Simulation summary

crystal & symmetry & system & functional & calculated widest gap in the density of states around EF [eV] & calculated E_LUMO − E_HOMO [eV] \\
\hline
2H-MoS2 & P63/mmc & Pt substituting for Mo, 1 in 8 & DD-RSH-CAM & 0.764 & 0.764 \\